Simulation summary

Pt₃TeSe₅, bismuth-for-tellurium substitution (Bi(Te)) in a sheet, 1 out of 4 by r²SCAN -> a-axis lattice constant 6.486 Å, out-of-plane distance between the outermost atoms 2.968 Å, mean dopant–neighbour distance over the 3 closest atoms 2.732 Å, relative variation of the area per atom -0.195 %
triclinic ordered PbS₀.₅Te₀.₅ in No. 2, tin-for-lead substitution (Sn(Pb)) (next to 4 S and 2 Te), 1 out of 16 by r²SCAN -> a-axis lattice constant 4.406 Å, cell parameter along the b axis 7.576 Å, unit-cell edge length c 7.701 Å, mean dopant–neighbour distance over the 6 closest atoms 3.041 Å, atomic volume change ΔΩ/Ω0 -0.493 %